First-principles data

Nb3B2 (P4/mbm), +2.4% biaxial strain in the (001) plane
functional: BEEF-vdW
density of states within about 0.2 eV of the Fermi energy: 0.283 states/eV per atom

ZnSbAs (P3m1, trigonal), -1.5% (0001) biaxial strain
functional: LDA
density of states within about 0.2 eV of the Fermi energy: 0.358 states/eV per atom
average Fermi velocity: 9.706 10⁵ m/s

fluorite-type Sn2Pt (Fm-3m, cubic), (111) plane strained biaxially by +1.5%, remaining dimensions unchanged
functional: r2SCAN+SOC
density of states within about 0.2 eV of the Fermi energy: 0.333 states/eV per atom
average Fermi velocity: 8.489 10⁵ m/s
E_strained − E_unstrained: 7.081 meV atom⁻¹
direction-averaged in-plane stress σip (positive for tension): 3.237 GPa

ZrCu2BeS4 (I-42m, tetragonal)
functional: mBEEF
theoretical min. direct gap: 1.534 eV